| crystal | case | functional | remark | result |
|---|---|---|---|---|
| Si(110) with adsorbed H covering the rest of the surface | band of the umbrella of SiH3 bonded to Si (one mode per cell) at the reacting site after the step Si2H6(g) → Si2H5* + H* (at two bonded surface atoms (bare Ge and bare Ge)), cell area 1.3 nm² | PBEsol | not checked against measurements; the product may have lower forms; rough, from few k-points | infrared intensity (per cell, summed over both in-plane directions) 300 km/mol |
| low-cristobalite SiO2(101) (single-silanol coverage: 4.9 nm⁻²) | band of the O-H stretch of hydrogen-bonded OH bonded to Si (the highest in wavenumber of 3 such; one mode per cell) at the reacting site after the step O-H* + Si(nPr)(OMe)3 → O-Si(nPr)(OMe)2* + MeOH, cell area 1.6 nm² | r²SCAN+rVV10 | not checked against measurements; the product may have lower forms | infrared intensity (per cell, field normal to the surface) 11 km/mol |